Calculated properties

| Crystal | Space group | Functional | Volume [Å³ per atom] |
|---|---|---|---|
| CaNi₄Si₄ | I4/m | r²SCAN | 14.5 |
| Ag₃RhCl₈ | C222 | r2SCAN+rVV10 | 23.6 |